zinc-blende GaAs [F-43m], O on As's site next to Si on As's site, charge 0, Cs symmetry, local vibrational mode: the highest of 6; r²SCAN; change in harmonic wavenumber when the defect's silicon-28 atom is replaced by silicon-30: -10.9 cm⁻¹
alpha-GaN, Cd-Si pair (CdGa–SiGa), charge 0, C1 symmetry, local vibrational mode: the highest of 10 found about its light atoms, mainly a stretch of N-Si; r²SCAN (remark: the defect has a further local mode, which wasn't calculated); change in harmonic wavenumber when the defect's silicon-28 atom is replaced by silicon-30: -6.5 cm⁻¹; isotopic shift in harmonic frequency on replacing ¹⁴N with ¹⁵N at a site 1.73 Å from the defect's Si: -20.0 cm⁻¹
zinc-blende AlAs [F-43m], Te on As's site next to interstitial H, charge 0, C3v symmetry, local vibrational mode: the highest of 2, mainly a stretch of Al-H; r²SCAN; H→D isotope shift of the defect's harmonic vibrational frequency: -442.8 cm⁻¹; harmonic H/D frequency ratio with the defect's H replaced by D: 1.398